DFT results

According to r2SCAN+rVV10, Cl-covered Ni(111) at a coverage of 6.4 Cl atoms/nm², starting from the clean surface (periodic surface cell, 0.62 nm² in area) (remark: from a provisional projection) has an ICOHP_avg(Cl–Ni) for fcc-hollow Cl adatoms each bound to 3 Ni of -1.53 eV and an avg. Cl-Ni ICOBI bond order (fcc hollow, added Cl bonded to 3 Ni) of 0.22.